First-principles data

| Formula | Symmetry | Method | Result |
|---|---|---|---|
| La2CoGaSb | P4/mmm | GGA-PBEsol | DOS within ~0.2 eV of E_F 0.494 states/eV per atom; Hill shear modulus 32.94 GPa; VRH-averaged elastic modulus E 85.28 GPa; single-crystal elastic constant C11 92.52 GPa; single-crystal elastic constant C12 57.30 GPa; single-crystal elastic constant C13 36.52 GPa |
| K2NaSb | F-43m | WC | mean atomic volume 32.5 A^3/atom |